First-principles data

compound, space group, system, theory, remark, overall reaction energy per atom removed [eV]
periodic bulk crystal of SrF2, Fm-3m, etch reaction SrF2(s) + 2 HI(g) → SrI2(g) + 2 HF(g), RPBE//r²SCAN+rVV10, only r2SCAN+rVV10 has a lab check's verdict, 2.69
periodic bulk crystal of MnCl2, R-3m, etch reaction MnCl2(s) + 2 CF3COOH(g) → Mn(CF3COO)2(g) + 2 HCl(g), HSE06-D3(BJ)//r²SCAN+rVV10, only r2SCAN+rVV10 has a lab check's verdict, 2.80
NiCl2(10-14) with one added NiCl2 unit, -, "reaction Ni* + 2 Cl* + 2 PEt3(g) → NiCl2(PEt3)2(g) at the added Ni atom (originally bonded to 4 Cl), 1.44 nm² cell", RPBE//r²SCAN+rVV10, not checked against measurements; another spin state is close in energy; its electronic state is in doubt, -2.09
"α-AlF3(01-12), 5c site", -, "reaction Al* + 3 F* + 2 Htfac(g) → Al vacancy + AlF(tfac)2(g) + 2 HF(g) (tfac = trifluoroacetylacetonate) at a top Al atom (originally bonded to 5 F), surface area of 1.92 nm² per cell", ωB97M-V//r²SCAN+rVV10, r2SCAN+rVV10 missed its lab check on which materials etch, 4.31
sixfold-coordinated site on ScF3(100), -, "reaction Sc* + 3 F* + 2 HNMe2(g) → Sc vacancy + ScF(NMe2)2(g) + 2 HF(g) at a top Sc atom (originally bonded to 6 F), surface area of 1.62 nm² per cell", HSE06-D3(BJ)//r²SCAN+rVV10, r2SCAN+rVV10 missed its lab check on which materials etch; includes a rearrangement of the surface; the vacancy's form may be peculiar to r2SCAN+rVV10, 7.56
YF3(010), -, "reaction Y* + 3 F* + 2 HI(g) → Y vacancy + YFI2(g) + 2 HF(g) at a top Y atom (originally bonded to 8 F), 1.66 nm² cell", r²SCAN+rVV10, this method missed its lab check on which materials etch, 6.67
periodic bulk crystal of PdCl2, Pnnm, etch reaction PdCl2(s) + HBr(g) → PdClBr(g) + HCl(g), HSE06-D3(BJ)//r²SCAN+rVV10, only r2SCAN+rVV10 has a lab check's verdict; another spin state is close in energy, 2.77
bulk HfF4, C2/c, etch reaction HfF4(s) + 3 Htfac(g) → HfF(tfac)3(g) + 3 HF(g) (tfac = trifluoroacetylacetonate), RPBE//r²SCAN+rVV10, only r2SCAN+rVV10 has a lab check's verdict, 1.41
periodic bulk crystal of ZrF4, C2/c, etch reaction ZrF4(s) + NMe3(g) → ZrF4(NMe3)(g), r²SCAN+rVV10, -, 1.36
"fluorinated alpha-Al2O3(0001), 10.2 F/nm²", -, "reaction Al* + 3 F* + 2 iPrOH(g) → Al vacancy + AlF(OiPr)2(g) + 2 HF(g) at a top Al atom (originally bonded to 3 F and 3 O), restructured surface, 1.37 nm² supercell", r²SCAN+rVV10, "this method missed its lab check on which materials etch; the surface has many rebuilt forms, and lower ones may exist", 5.76
GaF3(01-12) with one added GaF3 unit, -, "reaction Ga* + 3 F* + 2 Ga(NMe2)3(g) → 3 GaF(NMe2)2(g) at the added Ga atom (originally bonded to 6 F), surface area of 2.01 nm² per cell", r²SCAN+rVV10, this method missed its lab check on which materials etch, 2.30
periodic bulk crystal of Fe2O3, R-3c, etch reaction 1/2 Fe2O3(s) + 3 CH3OH(g) → Fe(OCH3)3(g) + 1.5 H2O(g), rev-vdW-DF2//r²SCAN+rVV10, only r2SCAN+rVV10 has a lab check's verdict, 1.75
(0001) LaF3 surface, -, "reaction La* + 3 F* + 3 iPrOH(g) → La vacancy + La(OiPr)3(g) + 3 HF(g) at a top La atom (originally bonded to 9 F), surface area of 1.33 nm² per cell", HSE06-D3(BJ)//r²SCAN+rVV10, r2SCAN+rVV10 missed its lab check on which materials etch, 7.64
CaF2(111), -, "reaction Ca* + 2 F* + 2 SiH4(g) → Ca vacancy + CaH2(g) + 2 SiH3F(g) at a top Ca atom (originally bonded to 7 F), 1.52 nm² cell", ωB97M-V//r²SCAN+rVV10, r2SCAN+rVV10 missed its lab check on which materials etch, 8.78
clean MgO(100), -, "reaction Mg* + 2 HCl(g) + NMe3(g) → Mg vacancy holding 2 H + MgCl2(NMe3)(g) at a top Mg atom (originally bonded to 5 O), surface area of 1.41 nm² per cell", r²SCAN+rVV10, not checked against measurements, -0.35
periodic bulk crystal of LiF, Fm-3m, etch reaction LiF(s) + Htfac(g) → Li(tfac)(g) + HF(g) (tfac = trifluoroacetylacetonate), r²SCAN+rVV10, -, 2.15
"HfO2(-111) (monoclinic, chlorinated surface, 9.2 Cl/nm²)", -, "reaction Hf* + 4 Cl* + 3 NH3(g) → Hf vacancy + HfCl(NH2)3(g) + 3 HCl(g) at a top Hf atom (originally bonded to 4 O and 3 Cl), surface area of 1.31 nm² per cell", RPBE//r²SCAN+rVV10, r2SCAN+rVV10 missed its lab check on which materials etch; includes the strain of a crowded layer; may include a rearrangement of the surface, 0.46
surface-fluorinated monoclinic HfO2(-111) (F coverage: 18.3 atoms/nm²), -, "reaction Hf* + 4 F* + 4 HBr(g) → Hf vacancy + HfBr4(g) + 4 HF(g) at a top Hf atom (originally bonded to 6 F; already out on the surface, 6.3 Å from its lattice site), restructured surface, 1.31 nm² supercell", RPBE//r²SCAN+rVV10, "r2SCAN+rVV10 missed its lab check on which materials etch; the surface has many rebuilt forms, and lower ones may exist; the surface is metastable, as it has a lower form", 1.84
amorphous-state HfF4, -, "reaction Hf* + 4 F* + 3 Si(CH3)3(OCH3)(g) → Hf vacancy + HfF(OCH3)3(g) + 3 SiF(CH3)3(g) at a top Hf atom (originally bonded to 6 F), surface area of 1.39 nm² per cell", RPBE//r²SCAN+rVV10, r2SCAN+rVV10 missed its lab check on which materials etch; one site of one small amorphous model, 0.34
clean CuO(111), -, "reaction Cu* + 2 Hacnac(g) → Cu vacancy holding 2 H + Cu(acnac)2(g) (acnac = 4-iminopent-2-en-2-olate) at a top Cu atom (originally bonded to 3 O), surface area of 1.39 nm² per cell", rev-vdW-DF2//r²SCAN+rVV10, r2SCAN+rVV10 missed its lab check on which materials etch; another spin state is close in energy; its electronic state is in doubt; r2SCAN+rVV10 distorts this crystal's cell, -0.48
(01-12) InF3 surface, -, "reaction In* + 3 F* + NMe3(g) → In vacancy + InF3(NMe3)(g) at a top In atom (originally bonded to 6 F), surface area of 1.17 nm² per cell", r²SCAN+rVV10, not checked against measurements, 3.27
periodic bulk crystal of CrF3, R-3c, etch reaction CrF3(s) + 3 Hhfac(g) → Cr(hfac)3(g) + 3 HF(g), rev-vdW-DF2//r²SCAN+rVV10, only r2SCAN+rVV10 has a lab check's verdict, 0.46
clean Sc2O3(111) surface of the bixbyite phase, -, "reaction Sc* + 3 CH3COOH(g) → Sc vacancy holding 3 H + Sc(CH3COO)3(g) at a top Sc atom (originally bonded to 5 O), surface area of 1.67 nm² per cell", RPBE//r²SCAN+rVV10, r2SCAN+rVV10 missed its lab check on which materials etch, -0.67
bulk ZnF2, P42/mnm, etch reaction ZnF2(s) + CH3COOH(g) → ZnF(CH3COO)(g) + HF(g), ωB97M-V//r²SCAN+rVV10, only r2SCAN+rVV10 has a lab check's verdict, 2.50
fluorinated (110) surface of rutile SnO2 bearing 9.3 F atoms per nm², -, "reaction Sn* + 4 F* + 4 SiBr4(g) → Sn vacancy + SnBr4(g) + 4 SiFBr3(g) at a top Sn atom (originally bonded to 5 O and 1 F), surface area of 1.29 nm² per cell", RPBE//r²SCAN+rVV10, r2SCAN+rVV10 missed its lab check on which materials etch; sensitive to the slab's thickness, -1.22
periodic bulk crystal of LaCl3, P63/m, etch reaction LaCl3(s) + 2 N2H4(g) → LaCl3(N2H4)2(g), r²SCAN+rVV10, -, 0.87
periodic bulk crystal of PbF2, Fm-3m, etch reaction PbF2(s) + H2(g) → PbHF(g) + HF(g), ωB97M-V//r²SCAN+rVV10, only r2SCAN+rVV10 has a lab check's verdict, 3.63
(111) CdF2 surface, -, "reaction Cd* + 2 F* + HI(g) → Cd vacancy + CdFI(g) + HF(g) at a top Cd atom (originally bonded to 7 F), surface area of 1.50 nm² per cell", ωB97M-V//r²SCAN+rVV10, r2SCAN+rVV10 missed its lab check on which materials etch, 3.40
(110) MgF2 surface, -, "reaction Mg* + 2 F* + N2H4(g) → Mg vacancy + MgF2(N2H4)(g) at a top Mg atom (originally bonded to 5 F), surface area of 1.58 nm² per cell", rev-vdW-DF2//r²SCAN+rVV10, not checked against measurements, 4.15
periodic bulk crystal of SnF4, I4/mmm, etch reaction SnF4(s) + CH3COOH(g) → SnF3(CH3COO)(g) + HF(g), HSE06-D3(BJ)//r²SCAN+rVV10, only r2SCAN+rVV10 has a lab check's verdict, 1.44
anatase TiO2(101) covered with 10.3 F per nm², -, "reaction Ti* + 4 F* + 3 SiI4(g) → Ti vacancy + TiFI3(g) + 3 SiFI3(g) at a top Ti atom (originally bonded to 4 O and 2 F), surface area of 1.16 nm² per cell", rev-vdW-DF2//r²SCAN+rVV10, r2SCAN+rVV10 missed its lab check on which materials etch, 2.31
periodic bulk crystal of BaF2, Fm-3m, etch reaction BaF2(s) + 2 CH4(g) → Ba(CH3)2(g) + 2 HF(g), ωB97M-V//r²SCAN+rVV10, only r2SCAN+rVV10 has a lab check's verdict, 9.90